Calculated properties

- LaSc2NO2 (P-3m1), neutral interstitial C, vs. pure elements, 54 atoms/cell: DFT-LDA (remark: doubtful: it includes the strain energy of another functional's geometry) energy of formation 3.59 eV
- CaPdGa11 (P-1), neutral Ga monovacancy (12-fold site), vs. pure elements, 26 atoms/cell: GGA-PBEsol (remark: doubtful) energy of formation 0.08 eV
- ScMnFe4 (F-43m), neutral Mn monovacancy, vs. pure elements, 24 atoms/cell: r2SCAN+rVV10 energy of formation 2.46 eV
- Rh2NiAl4 (R-3m), neutral Ni monovacancy, vs. pure elements, 28 atoms/cell: GGA-PBEsol energy of formation 1.61 eV
- CoPdSi4 (R-3m), neutral Pd monovacancy, vs. pure elements, 24 atoms/cell: HSE06 hybrid DFT (remark: doubtful: it includes the strain energy of another functional's geometry) energy of formation 3.04 eV
- Sc3O (P6_3/mcm), neutral interstitial C, 24-atom host supercell, Sc-rich regime: GGA-PBEsol energy of formation -1.35 eV
- In4Al2P5Sb (P1), neutral Al-on-In antisite (site 4 of 4), 48-atom cell, from the pure elements: HSE06 hybrid DFT (remark: doubtful: it includes the strain energy of another functional's geometry) energy of formation -0.65 eV
- Ti4AgCu3Al4 (Amm2), neutral Al-on-Ti antisite (next to 1 Ag, 5 Al, 6 Cu and 4 Ti), 36-atom cell, from the pure elements: PET-OMat-S (machine-learned potential) energy of formation 0.34 eV
- Sc4IrAl3 (Pmmm), neutral Sc vacancy (next to 6 Al, 2 Ir and 6 Sc), 32-atom cell, from the pure elements: MS-B86bl (remark: doubtful: it includes the strain energy of another functional's geometry) energy of formation 1.57 eV
- ordered In0.625Ga0.375P0.375As0.625 (Pmm2), neutral As antisite on the In site (next to 2 As and 2 P), vs. pure elements, 32 atoms/cell: HSE06 hybrid DFT (remark: doubtful: it includes the strain energy of another functional's geometry) energy of formation 2.17 eV
- Ti3Ta2NbRu6 (I4mm), neutral Ti antisite on the Ru site (site 2 of 3), vs. pure elements, 24 atoms/cell: SevenNet-0 (machine-learned potential) energy of formation 0.92 eV
- zinc telluride (P-3m1), neutral Zn antisite on the Te site, 36-atom host supercell, Zn-rich regime: r2SCAN+D3(BJ) energy of formation 2.64 eV
- MoCoPt14 (P4/mmm), neutral Mo-on-Pt antisite (site 5 of 5), 32-atom cell, from the pure elements: SevenNet-0 (machine-learned potential) energy of formation -1.22 eV
- ZrPtSe2Te2 (P3m1), neutral Se monovacancy (site 3 of 4), vs. pure elements, 36 atoms/cell: HSE06 hybrid DFT (remark: doubtful: it includes the strain energy of another functional's geometry) energy of formation 3.35 eV
- α-CaB2H8 (Fddd), neutral B monovacancy, vs. pure elements, 44 atoms/cell: GGA-PBEsol energy of formation 2.82 eV
- ordered In0.8Ga0.2N (R3m), neutral interstitial F, vs. pure elements, 30 atoms/cell: SevenNet-0 (machine-learned potential) energy of formation -1.56 eV
- PdAu6 (P4/mmm), neutral native Pd interstitial, 28-atom host supercell, Au-rich regime: PET-MAD-S 1.6 (machine-learned potential) energy of formation -0.87 eV
- La6UO12 (R-3), neutral La monovacancy, vs. pure elements, 38 atoms/cell: MACE-MPA-0 (machine-learned potential) energy of formation 12.02 eV
- TiTaCo2Al4 (Pmm2), neutral Ta monovacancy, vs. pure elements, 32 atoms/cell: optB86b-vdW (remark: doubtful: it includes the strain energy of another functional's geometry) energy of formation 1.16 eV
- Cu6SnO8 (Fm-3m), neutral Cu vacancy, 30-atom cell, from the pure elements: HSE06 hybrid DFT (remark: doubtful: it includes the strain energy of another functional's geometry) energy of formation 1.45 eV
- Pt2CuGa (I4/mmm), neutral Cu antisite on the Pt site, vs. pure elements, 32 atoms/cell: r2SCAN+SOC energy of formation 0.69 eV
- ordered Ga0.75Al0.25Sb (C222_1), neutral Ga monovacancy (site 1 of 2), vs. pure elements, 32 atoms/cell: HSE06 hybrid DFT (remark: doubtful: it includes the strain energy of another functional's geometry) energy of formation 3.21 eV
- ordered In0.25Ga0.75As0.25Sb0.75 (Pmm2), neutral As antisite on the Sb site (site 3 of 3), vs. pure elements, 32 atoms/cell: HSE06 hybrid DFT (remark: doubtful: it includes the strain energy of another functional's geometry) energy of formation -0.26 eV
- In3Ga4AsSb6 (P1), neutral In monovacancy (site 3 of 3), vs. pure elements, 28 atoms/cell: PBEsol+D3(BJ) (remark: doubtful: it includes the strain energy of another functional's geometry) energy of formation 2.26 eV
- Ga3Al4N7 (C2/m), neutral Ga vacancy (site 2 of 2), 42-atom cell, from the pure elements: PET-OMat-S (machine-learned potential) energy of formation 4.34 eV
- Sc3Pt2Au (P4/mmm), neutral Sc monovacancy (8-fold site), vs. pure elements, 24 atoms/cell: PET-OMat-S (machine-learned potential) energy of formation 2.66 eV
- TaNb4Se2S2 (C2/m), neutral Se monovacancy, vs. pure elements, 27 atoms/cell: HSE06 hybrid DFT (remark: doubtful: it includes the strain energy of another functional's geometry) energy of formation 3.55 eV
- InGa5PAs5 (Pm), neutral F interstitial, 24-atom cell, from the pure elements: SCAN+rVV10 (remark: doubtful: it includes the strain energy of another functional's geometry) energy of formation -1.96 eV
- La5Ru3Al2 (I2_13), neutral La monovacancy (16-fold site), vs. pure elements, 40 atoms/cell: TM (remark: doubtful: it includes the strain energy of another functional's geometry) energy of formation 3.49 eV
- RhCo4Ga5 (P4/mmm), neutral Ga vacancy (site 3 of 3), 40-atom cell, from the pure elements: r2SCAN+rVV10 (remark: doubtful: it includes the strain energy of another functional's geometry) energy of formation 2.34 eV
- Ir4Co (C2/m), neutral Ir monovacancy, 30-atom host supercell, Co-rich regime: r2SCAN meta-GGA energy of formation 2.18 eV
- Ga5Al2N5P2 (P1), neutral Al monovacancy (4-fold site), vs. pure elements, 28 atoms/cell: r2SCAN meta-GGA energy of formation 4.79 eV